{"compound": "aqueous cleavage of the Ge-Ge bond of GeH3-GeH3 (a cluster model of germanium) by HF", "system": "3 further explicit waters, etchant at 1 mol/L, direct path with no adduct", "method": "PBE0-D3(BJ)/SMD//B3LYP-D4", "remark": "this method missed its lab check; a structure keeps a stray imaginary mode", "ΔGPC relative to isolated reactants (T = 25 °C) [kJ mol⁻¹]": 43.5}
{"compound": "a-In₂O₃", "system": "10 non-hydroxyl O atoms (those within 4 Å of the defect) at interstitial H (charge +1; as a hydroxyl; nearest metals In at 2.4 Å, In at 2.4 Å, In at 2.8 Å, In at 2.9 Å and In at 3.3 Å)", "method": "r²SCAN", "remark": "not checked against measurements; a learned potential made the glass; without the cell's charged background, about 0.2 eV higher per unit of positive charge", "initial-state contribution to the mean oxygen 1s binding-energy shift from the same atoms in the absence of the defect [eV]": 0.09}
{"compound": "H-passivated Si(100)-2×1 with each dimer atom bonded to one H", "system": "reaction Si-H* + SiH2I2 → Si-SiH2I* + HI, 1.18 nm² cell, gas at 10 Pa", "method": "transition-state theory on optB88-vdW//r2SCAN+rVV10", "remark": "r2SCAN+rVV10 missed its lab check on sticking probabilities; an upper limit; other bonds change too; the saddle may be that of another motion; with estimated vibrations", "log10 of the net turnover frequency in s⁻¹ at 150 °C, neglecting competing reactions": -13.1, "log10 of the net turnover frequency in s⁻¹ at 250 °C, neglecting competing reactions": -10.6, "log10 of the net turnover frequency in s⁻¹ at 350 °C, neglecting competing reactions": -8.9, "log10 of the net turnover frequency in s⁻¹ at 450 °C, neglecting competing reactions": -7.6}
{"compound": "bare Mo(110) slab", "system": "surface Mo atom (bonded to 10 Mo, and to Mo of the adsorbate; level with the adsorbate-free surface's top heavy atom) beside reacted MoF6 (split into F4Mo (on Mo) and 2 × F (on Mo)), coverage 0.89 per nm²", "method": "r2SCAN on r2SCAN+rVV10 geometries", "remark": "other products may be lower", "Bader atomic charge q(Mo) in the electronic ground state [e]": 0.06, "net Bader charge of the core-ionized molybdenum atom, core-hole charge included [e]": -0.42}